Crystal	Symmetry	System	Theory	Remark	Result	expt.
HfRhNiZn intermetallic	I$\bar{4}$m2, #119	(100) surface plane, 6.0 Å thin film	DFT-HSE06	-	density of states within about 0.2 eV of the Fermi level 0.474 states/eV per atom	-
calcium iridium nickel phosphide (CaIrNiP$_2$)	I$\bar{4}$m2, #119	C$_{P}$, substitution level 1/10	PBEsol+DMFT	-	largest lasting moment of a d shell in the paramagnet 0.073 μB; largest instantaneous moment of a d shell 0.975 μB	-
MgSn$_5$ intermetallic	P$\bar{6}$2m, #189	-	DFT-PBEsol	-	volume 25 Å³ per atom	-
Zn$_7$SSe$_6$	Imm2, #44	neutral v$_{Se}$ (site 3 of 3), 28-atom simulation cell	DD-r2SCANH	-	calculated widest gap near the Fermi level 2.603 eV; calculated gap between filled and empty levels 2.603 eV	-
barium zinc sulfide (BaZnS$_2$)	P4$_2$/m, #84	-	optB88-vdW	-	bulk modulus 31 GPa	-
Ti$_2$Al$_3$ intermetallic	I4/mmm, #139	(100) surface plane, 8.3 Å thin film	DFT-HSE06	doubtful: it includes the strain energy of another functional's geometry	surface energy 1.6 J/m²	-
Cd$_5$ZnS$_3$Te$_3$	Cm, #8	neutral Cd$_{i}$, 36-atom simulation cell	DFT-r2SCAN	doubtful	net spin moment of the cell 0.250 μB; largest spin moment on one atom 0.061 μB	-
Mn2ClI5	Amm2	-	PBEsol+DMFT	-	largest lasting moment of a d shell in the paramagnet 4.332 μB; largest instantaneous moment of a d shell 4.421 μB	-
Rb$_2$KTeH	P4/mmm, #123	neutral v$_{H}$, supercell size: 40 atoms, reference: pure elements	DFT (LDA)	doubtful: it includes the strain energy of another functional's geometry	formation energy 1.3 eV	-
gallium titanium oxide (Ga$_2$Ti$_2$O$_7$)	P2$_1$/c, #14	(010) surface plane, 4.9 Å thin film	DFT-r2SCAN	-	surface energy 0.8 J/m²	-
Y$_2$ScGa$_6$ intermetallic	P6/mmm, #191	(10$\bar{1}$0) surface plane, 12.7 Å thin film	DFT-HSE06	-	calculated band gap 0.0 eV	-
hexagonal indium nitride	-	-	r2SCAN0	-	calculated widest gap near the Fermi level 1.558 eV; calculated gap between filled and empty levels 1.558 eV	band gap = 0.7 eV (approximate)